DFT results

trigonal La2AgIn3 in P3m1, #156, v_La× center (site 2 of 2), vs. pure elements, 36 atoms/cell by PET-OMat-S (machine-learned potential) → defect formation energy 2.40 eV
monoclinic ordered Ta0.5Nb0.5P in C2, #5, v_Nb× center (site 2 of 2), vs. pure elements, 36 atoms/cell by GAM (remark: doubtful: it includes the strain energy of another functional's geometry) → defect formation energy 4.85 eV
orthorhombic Ni4AuZn3 in Pmma, #51, Ni_Zn× center (site 3 of 3), vs. pure elements, 32 atoms/cell by vdW-DF-cx (remark: doubtful: it includes the strain energy of another functional's geometry) → defect formation energy 0.70 eV
tetragonal Mn2ZnGa in P4/mmm, #123, Ga_Mn× center, vs. pure elements, 32 atoms/cell by r2SCAN meta-GGA → defect formation energy 0.44 eV
monoclinic In4Al2N5As in Cm, #8, In_Al× center (3-fold site), vs. pure elements, 36 atoms/cell by MACE-MPA-0 (machine-learned potential) → defect formation energy 2.40 eV
monoclinic Zn3GaAlN4 in Cc, #9, v_N× center (site 1 of 4), vs. pure elements, 36 atoms/cell by r2SCAN meta-GGA → defect formation energy 2.72 eV
MgCd2ZnO4 in P2/m, neutral O vacancy (next to 3 Cd, 1 Mg and 2 Zn), 32-atom cell, from the pure elements by DFT-LDA (remark: doubtful: it includes the strain energy of another functional's geometry) → defect formation energy 3.80 eV
monoclinic Co5Ni3Si4 in Pm, #6, v_Si× center (site 4 of 4), vs. pure elements, 24 atoms/cell by r2SCAN+rVV10 (remark: doubtful: it includes the strain energy of another functional's geometry) → defect formation energy 2.17 eV
monoclinic MgZn5S2Se4 in Cm, #8, v_Zn× center (site 3 of 5), vs. pure elements, 24 atoms/cell by r2SCAN meta-GGA → defect formation energy 4.30 eV
monoclinic Hf3Rh2CuGaAl2 in Cm, #8, v_Hf× center (site 2 of 2), vs. pure elements, 27 atoms/cell by WC (remark: doubtful: it includes the strain energy of another functional's geometry) → defect formation energy 3.43 eV
hexagonal La2Cu3Si in P6_3/mmc, #194, v_Si× center, vs. pure elements, 36 atoms/cell by DFT (PBEsol) → defect formation energy 2.81 eV
Ti2CoCu3Al2 in Pm, neutral Ti-on-Al antisite (5-fold site), 32-atom cell, from the pure elements by PET-OMat-S (machine-learned potential) → defect formation energy 0.22 eV
orthorhombic GaAl2As3 in Cmc2_1, #36, v_Ga× center, vs. pure elements, 72 atoms/cell by r2SCAN+D4 (remark: doubtful: it includes the strain energy of another functional's geometry) → defect formation energy 4.17 eV
tetragonal ZrCr2Al4 in I4/mmm, #139, Zr_Al× center, vs. pure elements, 28 atoms/cell by r2SCAN meta-GGA → defect formation energy 1.70 eV
LaCu4AsP2 in P4/nmm, neutral P-on-Cu antisite, 32-atom cell, from the pure elements by vdW-DF-C09 (remark: doubtful: it includes the strain energy of another functional's geometry) → defect formation energy 1.88 eV
Ga9NAs8 in P31m, neutral Ga vacancy (site 3 of 4), 36-atom cell, from the pure elements by DFT-LDA (remark: doubtful: it includes the strain energy of another functional's geometry) → defect formation energy 3.22 eV
trigonal Y3Sc2InN6 in P-3m1, #164, Y_Sc× center, vs. pure elements, 36 atoms/cell by HSE06 hybrid DFT (remark: doubtful: it includes the strain energy of another functional's geometry) → defect formation energy 0.31 eV
tetragonal MnCoZn2 in P4mm, #99, Zn_Mn× center, vs. pure elements, 32 atoms/cell by r2SCAN meta-GGA → defect formation energy 0.33 eV
Y2TeSe in P63/mmc, neutral Te-on-Se antisite, 32-atom cell, from the pure elements by r2SCAN meta-GGA → defect formation energy 1.17 eV
tetragonal Mg12In3Bi in P4/mmm, #123, C_i× center, vs. pure elements, 32 atoms/cell by vdW-DF3-opt2 (remark: doubtful: it includes the strain energy of another functional's geometry) → defect formation energy 0.41 eV
rhombohedral Y4Zn3Ga in R-3m, #166, v_Y× center (next to 1 Ga and 7 Zn), vs. pure elements, 32 atoms/cell by DFT (PBEsol) → defect formation energy 2.42 eV
monoclinic Cu2CdGeSe4 in Pc, #7, Cu_Ge× center, vs. pure elements, 32 atoms/cell by r2SCAN meta-GGA → defect formation energy 0.91 eV
rhombohedral KCu2BiCl6 in R-3, #148, v_K× center, vs. pure elements, 40 atoms/cell by SevenNet-l3i5 (machine-learned potential) → defect formation energy 3.14 eV
monoclinic Ga2Al2P3As in Pm, #6, v_As× center, vs. pure elements, 32 atoms/cell by PBEsol+D3(BJ) (remark: doubtful: it includes the strain energy of another functional's geometry) → defect formation energy 3.60 eV